## CuPd2F6 (copper palladium fluoride) (P2_1/c)
DFT-r2SCAN results
maximum on-site magnetic moment: 1.34 μB
energy advantage of parallel spin alignment over the best alternative arrangement: -72 meV per magnetic atom

## La2NiSnS6 (lanthanum nickel tin sulfide) (Cc)
r²SCAN+rVV10 results
maximum on-site magnetic moment: 1.25 μB
saturation magnetic polarisation Js: 0.00 T
absolute value of the spin polarization at EF: 0.00 %
energy advantage of parallel spin alignment over the best alternative arrangement: -70 meV per magnetic atom

## YW4B (yttrium tungsten boride) (Cm)
DFT-r2SCAN results
remark: the magnetic order is undecided
maximum on-site magnetic moment: 0.20 μB
saturation magnetic polarisation Js: 0.00 T
absolute value of the spin polarization at EF: 0.00 %
energy advantage of parallel spin alignment over the best alternative arrangement: -2 meV per magnetic atom

## Cm (P6_3/mmc)
DFT-r2SCAN results
maximum on-site magnetic moment: 7.26 μB
saturation magnetic polarisation Js: 0.00 T
absolute value of the spin polarization at EF: 0.00 %
energy advantage of parallel spin alignment over the best alternative arrangement: -105 meV per magnetic atom

## HfNbSe4 (P3m1)
r²SCAN+rVV10 results
remark: the magnetic order is undecided
maximum on-site magnetic moment: 0.60 μB
saturation magnetic polarisation Js: 0.07 T
absolute value of the spin polarization at EF: 66 %
energy advantage of parallel spin alignment over the best alternative arrangement: 0.0 meV per magnetic atom

## intermetallic Y4Mn3Co3Al2 (P-6m2)
DFT-r2SCAN results
maximum on-site magnetic moment: 3.63 μB
saturation magnetic polarisation Js: 0.03 T
absolute value of the spin polarization at EF: 14 %
energy advantage of parallel spin alignment over the best alternative arrangement: -100 meV per magnetic atom

## IrVO3 (iridium vanadium oxide) (P-1)
r²SCAN+U results
remark: the magnetic order is undecided
maximum on-site magnetic moment: 0.91 μB
saturation magnetic polarisation Js: 0.23 T
absolute value of the spin polarization at EF: 11 %
energy advantage of parallel spin alignment over the best alternative arrangement: 0.0 meV per magnetic atom

## GeIr2O6 (P2/c)
DFT-r2SCAN results
maximum on-site magnetic moment: 0.23 μB
saturation magnetic polarisation Js: 0.00 T
absolute value of the spin polarization at EF: 0.00 %
energy advantage of parallel spin alignment over the best alternative arrangement: -8 meV per magnetic atom

## Ga2IrO6 (C2)
DFT-HSE06 results
maximum on-site magnetic moment: 1.12 μB
saturation magnetic polarisation Js: 0.00 T
energy advantage of parallel spin alignment over the best alternative arrangement: -41 meV per magnetic atom

## U2TiC2 (uranium titanium carbide) (C2/m)
DFT-r2SCAN results
remark: the magnetic order is undecided
maximum on-site magnetic moment: 0.48 μB
saturation magnetic polarisation Js: 0.00 T
absolute value of the spin polarization at EF: 0.00 %
energy advantage of parallel spin alignment over the best alternative arrangement: -2 meV per magnetic atom

## Fe2O9S2 (C2/m)
r²SCAN+U+rVV10 results
maximum on-site magnetic moment: 3.96 μB
saturation magnetic polarisation Js: 0.00 T
energy advantage of parallel spin alignment over the best alternative arrangement: -149 meV per magnetic atom

## FeGaGe2 (iron gallium germanide) (P-3m1)
DFT-r2SCAN results
maximum on-site magnetic moment: 2.20 μB
saturation magnetic polarisation Js: 0.00 T
absolute value of the spin polarization at EF: 0.00 %
energy advantage of parallel spin alignment over the best alternative arrangement: -23 meV per magnetic atom

## ReMn22B6 (rhenium manganese boride) (Cm)
DFT-r2SCAN results
remark: the magnetic order is undecided
maximum on-site magnetic moment: 3.59 μB
saturation magnetic polarisation Js: 0.00 T
absolute value of the spin polarization at EF: 0.00 %
energy advantage of parallel spin alignment over the best alternative arrangement: -254 meV per magnetic atom

## V2B2O5 (P-1)
r²SCAN+U results
maximum on-site magnetic moment: 2.25 μB
saturation magnetic polarisation Js: 0.00 T
energy advantage of parallel spin alignment over the best alternative arrangement: -67 meV per magnetic atom

## Pt2SnVSe6 (platinum tin vanadium selenide) (P1)
r²SCAN+rVV10 results
remark: the magnetic order is undecided
maximum on-site magnetic moment: 1.98 μB
saturation magnetic polarisation Js: 0.00 T
absolute value of the spin polarization at EF: 0.00 %
energy advantage of parallel spin alignment over the best alternative arrangement: -36 meV per magnetic atom

## Na4Fe2Mo3O14 (sodium iron molybdenum oxide) (R3m)
r²SCAN+U results
maximum on-site magnetic moment: 3.83 μB
saturation magnetic polarisation Js: 0.00 T
energy advantage of parallel spin alignment over the best alternative arrangement: -206 meV per magnetic atom